First-principles data

Sc2BiSbO8(0 1 0) (Cmmm) (film thickness 3.5 Å) was studied in PBEsol, where its theoretical minimum direct energy gap equals 1.168 eV.
Within PBEsol, Y3GeTe2 (Immm) (remark: without LO-TO splitting) is found to have an ω_max(Γ) of 208 1/cm.